Crystal; Space group; Case; Method; net Bader charge on N in the ground state [e]; Defect-induced change in the Bader charge on nitrogen [e]
β-Si3N4; P63/m; C on N's site next to a vacancy of N, charge +2, on the N site with 3 Si at 1.73 Å and the N site with 3 Si at 1.73 to 1.74 Å, atom: N with 3 Si at 1.66 to 1.77 Å, 2.8 Å from the defect; r²SCAN; -2.29; 0.02